First-principles data

non-crystalline In-Zn oxide of metal composition In:Zn = 1:5, O atom (bonded to 4 Zn; 2.91 Å from the defect) at interstitial H (charge +1; as a hydroxyl; nearest metals Zn at 2.3 Å, Zn at 2.3 Å, Zn at 2.6 Å, Zn at 2.6 Å and Zn at 2.7 Å) by LAK on r2SCAN geometries (remark: such values missed their lab check; a learned potential made the glass) → ¹⁷O NMR quadrupolar coupling parameter C_Q -2.65 MHz
non-crystalline In-Ga oxide of metal composition In:Ga = 1:1, O atom (bonded to 1 In and 2 Ga; 3.40 Å from the defect) at an O vacancy holding two H (charge +2; as one H on metal and a hydroxyl; the missing O was bonded to 3 Ga; nearest metals Ga at 1.9 Å, Ga at 2.0 Å, Ga at 2.4 Å, In at 3.3 Å and Ga at 3.3 Å) by DFT (r2SCAN) (remark: such values missed their lab check; a learned potential made the glass) → ¹⁷O NMR quadrupolar coupling parameter C_Q 5.23 MHz, ηQ 0.27
non-crystalline Ga-Zn oxide of metal composition Ga:Zn = 2:1, O atom (bonded to 2 Ga and 1 Zn at 1.80 to 1.99 Å), sample 5, generated by quenching, no defect introduced by DFT (r2SCAN) (remark: such values missed their lab check; a learned potential made the glass) → ¹⁷O NMR quadrupolar coupling parameter C_Q 5.28 MHz, ηQ 0.67
amorphous In-Zn oxide (In:Zn = 1:2), O atom (of a hydroxyl; neighbours In at 2.12 Å (which has 6 O), In at 2.14 Å (6 O); H at 0.978 Å; 0.98 Å from the defect) at interstitial H (charge +1; as a hydroxyl; nearest metals Zn at 2.3 Å, In at 2.5 Å, In at 2.6 Å, In at 2.8 Å and In at 2.9 Å) by DFT (r2SCAN) (remark: such values missed their lab check; a learned potential made the glass; the sign means little, as η is near 1) → ¹⁷O NMR quadrupolar coupling parameter C_Q 5.22 MHz, ηQ 0.90
non-crystalline In–Ga–Zn oxide with [In]:[Ga]:[Zn] = 1:3:6, O atom (bonded to 2 In and 1 Ga; 2.74 Å from the defect) at an O vacancy holding two H (charge 0; as two H on metals; the missing O was bonded to 2 Ga and 1 Zn; nearest metals Ga at 1.8 Å, Ga at 1.9 Å, Zn at 2.5 Å, Ga at 2.6 Å and Zn at 3.2 Å) by DFT (r2SCAN) (remark: such values missed their lab check; a learned potential made the glass) → ¹⁷O NMR quadrupolar coupling parameter C_Q 3.97 MHz, ηQ 0.31
non-crystalline In–Ga–Zn oxide with [In]:[Ga]:[Zn] = 5:1:3, O atom (bonded to 2 In and 2 Zn; to 2 In and 1 Zn without the defect; 2.53 Å from the defect) at an O vacancy holding one H (charge -1; as H on metal; the missing O was bonded to 2 In and 2 Zn; nearest metals In at 1.7 Å, In at 2.0 Å, Zn at 2.3 Å, Zn at 2.9 Å and Ga at 3.6 Å) by HSE06 on r2SCAN geometries (remark: such values missed their lab check; a learned potential made the glass; it may ionize in a larger cell; metals trap two of the electrons, and in HSE06 such forms are almost never as stable as charge +1) → ¹⁷O NMR quadrupolar coupling parameter C_Q 2.62 MHz
amorphous In2O3, O atom (bonded to 4 In at 2.13 to 2.32 Å), defect-free, quenched sample 5 by HSE06 on r2SCAN geometries (remark: such values missed their lab check; a learned potential made the glass) → ¹⁷O NMR quadrupolar coupling parameter C_Q -2.61 MHz
non-crystalline In–Ga–Zn oxide with [In]:[Ga]:[Zn] = 1:1:2, O atom (bonded to 2 Ga and 1 Zn; 3.48 Å from the defect) at interstitial H (charge -1; as a hydroxyl; nearest metals Ga at 2.3 Å, Zn at 2.4 Å, In at 3.0 Å, Ga at 3.1 Å and In at 3.1 Å) by DFT (r2SCAN) (remark: such values missed their lab check; a learned potential made the glass; it may ionize in a larger cell; metals trap two of the electrons, and in HSE06 such forms are almost never as stable as charge +1) → ¹⁷O NMR quadrupolar coupling parameter C_Q 4.63 MHz, ηQ 0.43
amorphous Ga2O3, O atom (bonded to 3 Ga; 2.84 Å from the defect) at an O vacancy (charge +2; the missing O was bonded to 4 Ga; nearest metals Ga at 2.0 Å, Ga at 2.1 Å, Ga at 2.5 Å, Ga at 2.7 Å and Ga at 3.1 Å) by HSE06 on r2SCAN geometries (remark: such values missed their lab check; a learned potential made the glass) → ¹⁷O NMR quadrupolar coupling parameter C_Q 4.40 MHz
non-crystalline In–Ga–Zn oxide with [In]:[Ga]:[Zn] = 2:3:1, O atom (bonded to 2 In and 2 Zn; 3.32 Å from the defect) at an O vacancy holding one H (charge +1; as H on metal; the missing O was bonded to 1 In, 1 Ga and 2 Zn; nearest metals Zn at 1.9 Å, Zn at 2.0 Å, Ga at 2.1 Å, In at 2.4 Å and In at 3.3 Å) by DFT (r2SCAN) (remark: such values missed their lab check; a learned potential made the glass) → ¹⁷O NMR quadrupolar coupling parameter C_Q -1.82 MHz, ηQ 0.87
non-crystalline In-Ga oxide of metal composition In:Ga = 1:2, O atom (bonded to 2 In and 2 Ga; to 2 In and 1 Ga without the defect; 3.39 Å from the defect) at an O vacancy (charge +2; the missing O was bonded to 1 In and 2 Ga; nearest metals In at 2.4 Å, Ga at 2.5 Å, Ga at 2.6 Å, Ga at 2.8 Å and Ga at 3.2 Å) by DFT (r2SCAN) (remark: such values missed their lab check; a learned potential made the glass; includes a lasting rearrangement of the glass) → ¹⁷O NMR quadrupolar coupling parameter C_Q -1.98 MHz, ηQ 0.78
non-crystalline In–Ga–Zn oxide with [In]:[Ga]:[Zn] = 10:1:1, O atom (bonded to 4 In; 2.60 Å from the defect) at interstitial H (charge +1; as a hydroxyl; nearest metals Ga at 2.4 Å, In at 2.6 Å, In at 2.8 Å, In at 2.9 Å and Zn at 3.2 Å) by DFT (r2SCAN) (remark: such values missed their lab check; a learned potential made the glass; includes a lasting rearrangement of the glass) → ¹⁷O NMR quadrupolar coupling parameter C_Q -1.31 MHz, ηQ 0.80
non-crystalline In-Ga oxide of metal composition In:Ga = 1:5, O atom (bonded to 3 Ga; 3.87 Å from the defect) at interstitial H (charge -1; as H on metal; nearest metals Ga at 1.5 Å, Ga at 2.7 Å, Ga at 2.8 Å, Ga at 2.9 Å and Ga at 3.1 Å) by LAK on r2SCAN geometries (remark: such values missed their lab check; a learned potential made the glass; usually not the lowest form at this charge) → ¹⁷O NMR quadrupolar coupling parameter C_Q 5.09 MHz
non-crystalline In-Zn oxide of metal composition In:Zn = 5:1, O atom (bonded to 4 In at 2.13 to 2.40 Å) (the higher in coupling of 2 such), sample 5, generated by quenching, no defect introduced by HSE06 on r2SCAN geometries (remark: such values missed their lab check; a learned potential made the glass) → ¹⁷O NMR quadrupolar coupling parameter C_Q 3.87 MHz
non-crystalline In-Ga oxide of metal composition In:Ga = 2:1, O atom (bonded to 2 In and 1 Ga; 3.30 Å from the defect) at an O vacancy holding one H (charge +1; as H on metal; the missing O was bonded to 2 In and 1 Ga; nearest metals Ga at 1.9 Å, In at 2.1 Å, In at 2.2 Å, In at 3.4 Å and In at 3.6 Å) by HSE06 on r2SCAN geometries (remark: such values missed their lab check; a learned potential made the glass) → ¹⁷O NMR quadrupolar coupling parameter C_Q -5.01 MHz
non-crystalline In-Zn oxide of metal composition In:Zn = 1:1, O atom (bonded to 4 In; 1.92 Å from the defect) at an O vacancy (charge +2; the missing O was bonded to 3 In and 1 Zn; nearest metals In at 2.0 Å, Zn at 2.2 Å, In at 2.4 Å, In at 2.5 Å and In at 3.5 Å) by DFT (r2SCAN) (remark: such values missed their lab check; a learned potential made the glass) → ¹⁷O NMR quadrupolar coupling parameter C_Q -2.81 MHz, ηQ 0.47
non-crystalline Ga-Zn oxide of metal composition Ga:Zn = 1:1, O atom (bonded to 2 Ga and 1 Zn at 1.83 to 2.02 Å), sample 7, generated by quenching, no defect introduced by HSE06 on r2SCAN geometries (remark: such values missed their lab check; a learned potential made the glass) → ¹⁷O NMR quadrupolar coupling parameter C_Q 2.72 MHz
am-InGaZnO4, O atom (bonded to 3 In and 1 Zn; 3.88 Å from the defect) at an O vacancy holding one H (charge -1; as H on metal; the missing O was bonded to 2 In and 2 Zn; nearest metals Zn at 1.8 Å, Zn at 2.0 Å, In at 2.1 Å, In at 2.6 Å and Zn at 3.8 Å) by LAK on r2SCAN geometries (remark: such values missed their lab check; a learned potential made the glass; it may ionize in a larger cell; metals trap two of the electrons, and in HSE06 such forms are almost never as stable as charge +1) → ¹⁷O NMR quadrupolar coupling parameter C_Q -2.06 MHz
non-crystalline Ga-Zn oxide of metal composition Ga:Zn = 5:1, O atom (bonded to 3 Ga at 1.87 to 1.91 Å), sample 3, generated by quenching, no defect introduced by HSE06 on r2SCAN geometries (remark: such values missed their lab check; a learned potential made the glass; the sign means little, as η is near 1) → ¹⁷O NMR quadrupolar coupling parameter C_Q 3.89 MHz
amorphous In-Ga-Zn oxide (In:Ga:Zn = 2:1:2), O atom (bonded to 2 In, 1 Ga and 1 Zn; 3.35 Å from the defect) at an O vacancy with one H 3.5 Å away (charge -1; as H on metal; the missing O was bonded to 2 In and 1 Zn; the metals nearest to the vacant site are In at 1.6 Å, Zn at 1.7 Å, Zn at 1.8 Å, In at 3.6 Å and Zn at 4.0 Å) by HSE06 on r2SCAN geometries (remark: such values missed their lab check; a learned potential made the glass; metals trap two of the electrons, and in HSE06 such forms are almost never as stable as charge +1) → ¹⁷O NMR quadrupolar coupling parameter C_Q 2.49 MHz
non-crystalline In-Ga oxide of metal composition In:Ga = 3:1, O atom (bonded to 4 In; 3.12 Å from the defect) at interstitial H (charge +1; as a hydroxyl; nearest metals Ga at 2.5 Å, In at 2.5 Å, In at 2.6 Å, In at 2.6 Å and In at 3.1 Å) by LAK on r2SCAN geometries (remark: such values missed their lab check; a learned potential made the glass) → ¹⁷O NMR quadrupolar coupling parameter C_Q -2.61 MHz
non-crystalline In–Ga–Zn oxide with [In]:[Ga]:[Zn] = 2:1:3, O atom (bonded to 2 In and 2 Zn; 3.35 Å from the defect) at an O vacancy holding one H (charge -1; as H on metal; the missing O was bonded to 2 In and 1 Ga; nearest metals Ga at 2.0 Å, In at 2.4 Å, In at 2.4 Å, Zn at 3.1 Å and Ga at 3.1 Å) by HSE06 on r2SCAN geometries (remark: such values missed their lab check; a learned potential made the glass; it may ionize in a larger cell; metals trap two of the electrons, and in HSE06 such forms are almost never as stable as charge +1; includes a lasting rearrangement of the glass) → ¹⁷O NMR quadrupolar coupling parameter C_Q 3.32 MHz
non-crystalline In–Ga–Zn oxide with [In]:[Ga]:[Zn] = 3:1:1, O atom (bonded to 4 In; 3.25 Å from the defect) at an O vacancy holding one H (charge +1; as H on metal; the missing O was bonded to 4 In; nearest metals In at 2.1 Å, In at 2.2 Å, In at 2.6 Å, In at 2.6 Å and In at 3.7 Å) by HSE06 on r2SCAN geometries (remark: such values missed their lab check; a learned potential made the glass) → ¹⁷O NMR quadrupolar coupling parameter C_Q 2.03 MHz
non-crystalline In–Ga–Zn oxide with [In]:[Ga]:[Zn] = 1:4:1, O atom (bonded to 3 Ga; 3.73 Å from the defect) at interstitial H (charge +1; as a hydroxyl; nearest metals Ga at 2.4 Å, Ga at 2.4 Å, Zn at 2.4 Å, Ga at 2.8 Å and Zn at 3.1 Å) by DFT (r2SCAN) (remark: such values missed their lab check; a learned potential made the glass; the sign means little, as η is near 1) → ¹⁷O NMR quadrupolar coupling parameter C_Q 3.25 MHz, ηQ 0.91